Formula & Space group & Method & Volume [Å³ per atom] \\
\hline
tetragonal EuHO & P4/nmm & r2SCAN+rVV10 & 14.2 \\
monoclinic CrCO$_3$ & C2/m & r2SCAN+U & 13.8 \\
RaPbF4 & P4/nmm & r2SCAN+rVV10 & 17.7 \\
tetragonal MgZrN$_2$ & I-42d & r2SCAN & 14.3 \\
monoclinic NaMoO$_2$ & C2/m & r2SCAN & 11.2 \\
orthorhombic LiTi$_2$N$_3$ & Cmcm & PBE & 11.3 \\
tetragonal iron(II) chromate (FeCrO$_4$) & I-4 & r2SCAN & 19.4 \\
triclinic S$_2$O$_7$I$_3$Cl$_3$ & P1 & r2SCAN+D4 & 22.8 \\